binary-encounter-Bethe (BEB) theory on G0W0 levels//ωB97X-D3(BJ) run on gaseous Ru(allyl)2(cod), name: bis(allyl)(1,5-cyclooctadiene)ruthenium (remark: not checked against measurements) finished: total electron-impact ionization cross section at 50 eV = 45.5 Å², total electron-impact ionization cross section at 70 eV = 47.3 Å², total electron-impact ionization cross section at 100 eV = 45.5 Å², total electron-impact ionization cross section at 200 eV = 35.6 Å², total electron-impact ionization cross section at 500 eV = 20.7 Å², total electron-impact ionization cross section at 1000 eV = 12.5 Å²
binary-encounter-Bethe (BEB) theory on G0W0 levels//ωB97X-D3(BJ) run on gaseous HfF2(NH2), name: amidodifluorohafnium (remark: not checked against measurements) finished: total electron-impact ionization cross section at 50 eV = 8.67 Å², total electron-impact ionization cross section at 70 eV = 9.47 Å², total electron-impact ionization cross section at 100 eV = 9.56 Å², total electron-impact ionization cross section at 200 eV = 8.11 Å², total electron-impact ionization cross section at 500 eV = 5.05 Å², total electron-impact ionization cross section at 1000 eV = 3.14 Å²